DFT results

## B$_{6}$O in R-3m, #166
PBE0 results
computed direct gap E$_{g}$^dir: 3.55 eV

## Tl$_{3}$TaS$_{4}$ in I-43m, #217, based on the r²SCAN-rVV10 crystal structure
QSGW results
computed direct gap E$_{g}$^dir: 4.05 eV
observed: band gap 2.6 eV

## hexagonal P4O10 in R3c
r²SCAN0 results
computed direct gap E$_{g}$^dir: 9.37 eV

## Tl$_{3}$VS$_{4}$ in I-43m, #217, based on the r²SCAN-rVV10 crystal structure
HLE17 results
computed direct gap E$_{g}$^dir: 1.98 eV
observed: band gap 1.76 eV (cubic, photoconductivity)